When rock salt Zn0.67Mg0.33O with S on 2.08% of the anion sites (stress-free, one quasi-random Zn32Mg16O47S cell) is calculated with HSE06 on r2SCAN+rVV10 geometries (remark: the same calculation in r2SCAN+rVV10 missed its lab check), the total energy relative to the wurtzite structure is 140.7 meV per formula unit.
When scandium-doped rocksalt Zn0.67Mg0.33O, dopant site fraction 12.5%, compensating cation-vacancy site fraction 6.25% (unstressed, disorder represented by a single Zn23Mg16Sc6O48 quasirandom cell) is calculated with HSE06 on r2SCAN+rVV10 geometries (remark: the same calculation in r2SCAN+rVV10 missed its lab check), the total energy relative to the wurtzite structure is -55.0 meV per formula unit.
We ran HSE06 on r2SCAN+rVV10 geometries on B3-type ZnS with Cd at 50% cation-site occupancy (unstressed, disorder represented by a single Zn24Cd24S48 quasirandom cell) (remark: not checked against measurements) and found that its total energy relative to the wurtzite structure is -1.5 meV per formula unit.
We ran PBEsol on planar-constrained hexagonal h-ZnS with 4.17% of the cations replaced by Cd (unstressed, disorder represented by a single Zn46Cd2S48 quasirandom cell) (remark: not checked against measurements) and found that its total energy relative to the wurtzite structure is 334.7 meV per formula unit.
When cubic rocksalt (B1) AlN with gallium and lutetium substituting 4.17% and 4.17% of the cations, respectively (unstressed, disorder represented by a single Al44Ga2Lu2N48 quasirandom cell) is calculated with r²SCAN (remark: the same calculation in r2SCAN+rVV10 missed its lab check), the total energy relative to the wurtzite structure is 381.8 meV per formula unit.
We ran LDA on cubic rocksalt (B1) AlN with beryllium and titanium substituting 12.5% and 12.5% of the cations, respectively (unstressed, disorder represented by a single Al36Be6Ti6N48 quasirandom cell) (remark: the same calculation in r2SCAN+rVV10 missed its lab check) and found that its total energy relative to the wurtzite structure is 127.1 meV per formula unit.
When rock salt GaN with P on 4.17% of the anion sites (unstrained Ga48P2N46 supercell) is calculated with HSE06 on r2SCAN+rVV10 geometries (remark: the same calculation in r2SCAN+rVV10 missed its lab check), the total energy relative to the wurtzite structure is 975.9 meV per formula unit.
We ran HSE06 on r2SCAN+rVV10 geometries on vacancy-compensated Ga-doped ZnO in the layered hexagonal phase, kept flat, with 8.33% Ga and 4.17% vacancies per cation site (unstressed, disorder represented by a single Zn42Ga4O48 quasirandom cell) (remark: not checked against measurements) and found that its total energy relative to the wurtzite structure is 105.3 meV per formula unit.
When zinc blende ZnO with S on 2.08% of the anion sites (stress-free, Zn48O47S cell) is calculated with PBEsol (remark: not checked against measurements), the total energy relative to the wurtzite structure is 12.9 meV per formula unit.
When zirconium-doped rocksalt Zn0.67Mg0.33O, dopant site fraction 2.08%, compensating cation-vacancy site fraction 2.08% (unstressed, disorder represented by a single Zn30Mg16ZrO48 quasirandom cell) is calculated with PBEsol (remark: the same calculation in r2SCAN+rVV10 missed its lab check), the total energy relative to the wurtzite structure is 37.9 meV per formula unit.
When sphalerite-type ZnO with Li and Al occupying 16.7% and 16.7% of the cation sublattice, respectively (unstressed, disorder represented by a single Zn32Li8Al8O48 quasirandom cell) is calculated with r2SCAN+rVV10 (remark: not checked against measurements), the total energy relative to the wurtzite structure is -4.7 meV per formula unit.
When rock salt Al0.75Sc0.25N with Hf on 2.08% of the cation sites and C on 2.08% of the anion sites (stress-free, one quasi-random Al35Sc12HfCN47 cell) is calculated with LDA (remark: the same calculation in r2SCAN+rVV10 missed its lab check), the total energy relative to the wurtzite structure is 49.2 meV per formula unit.